DFT results

Formula, Space group, System, Method, Remark, Highest zone-center phonon [cm⁻¹]
orthorhombic AuBrRb₂, Cmcm, cell parameters taken from Rb₂AuCl, DFT-PBEsol, without LO-TO splitting, 120
orthorhombic Pd₂Pt, Cmcm, -3% [001] uniaxial strain, DFT-PBEsol, without LO-TO splitting, 228
tetragonal Al₃CuP₂Se₂, P4̄m2, +2% (001) biaxial strain, DFT-PBEsol, without LO-TO splitting, 429
orthorhombic ClH₄K₅, Immm, cell parameters taken from Rb₅H₄Cl, DFT-PBEsol, without LO-TO splitting, 620
cubic GeIrMgRu, F4̄3m, -, DFT-HSE06, without LO-TO splitting, 356
tetragonal AgOY, P4/nmm, cell parameters taken from LaAgO, DFT-HSE06, without LO-TO splitting, 462
Zr2VMo2, R-3m, on the lattice of Ti2VMo2, PET-MAD-S 1.6 (machine-learned potential), without LO-TO splitting, 277
rhombohedral AlAs₂Ga₃P₂, R3m, "+3% (112̄0) biaxial strain, out-of-plane dimension fixed", DFT-r2SCAN, without LO-TO splitting, 404
ZrCuIn, F-43m, -, DFT-r2SCAN, without LO-TO splitting, 213
trigonal Hf₂S₃Se₃Sn, P3m1, "+3% (0001) biaxial strain, out-of-plane dimension fixed", rVV10, without LO-TO splitting, 304
monoclinic S₃SeZn₄, Cm, -, DFT-r2SCAN, without LO-TO splitting, 325
tetragonal AuCd₄, I4/mmm, -, DFT-PBEsol, without LO-TO splitting, 146
trigonal C₄Cr₂SiV, P3m1, -, DFT-r2SCAN, without LO-TO splitting, 769
tetragonal NiPd₂V, P4/mmm, -, SevenNet-l3i5 (machine-learned potential), without LO-TO splitting, 234
orthorhombic NbNi₂Ta₃W₆, Immm, -, DFT-HSE06, without LO-TO splitting, 254
orthorhombic Ag₃Sb, Pmmn, "+2.25% (010) biaxial strain, out-of-plane dimension fixed", DFT-r2SCAN, without LO-TO splitting, 126